First-principles data

With r2SCAN ΔSCF on r2SCAN+rVV10 geometries, we obtain for a surface Cu atom (bonded to 9 Cu, and to Si of the adsorbate; level with the adsorbate-free surface's top heavy atom; Cu-Cu 2.48 to 2.58 Å, Cu-adsorbate Si 2.79 Å) beside reacted Si(nPr)Cl3 (split into C3H7Cl2Si (on Cu) and Cl (on Cu)) on bare Cu(111) (coverage 1.14 per nm²) (remark: its lab check passed, but had no case like this; other products may be lower) a Cu 2p3/2 binding energy (referenced to the Fermi level, calibrated to one measured line) of 932.62 eV, a binding energy offset of the copper 2p3/2 photoemission peak from the substrate's own peak of -0.18 eV, an initial-state term of ΔE_B(Cu 2p3/2) relative to the substrate line of -0.38 eV and a final-state relaxation term in BE(Cu 2p3/2) − BE(substrate Cu 2p3/2) of 0.20 eV.